(10-10)-oriented wurtzite CdTe surface (P6_3mc), 12.1 Å thick layer by GGA-PBE -> conduction band minimum below the vacuum level 4.11 eV [lab value: CdTe (F-43m): electron affinity 4.28 eV (p-type)]
(010)-oriented ordered Mg0.5Zn0.5O surface (C2/m), 6.0 Å thick layer by GGA-PBEsol -> conduction band minimum below the vacuum level 3.88 eV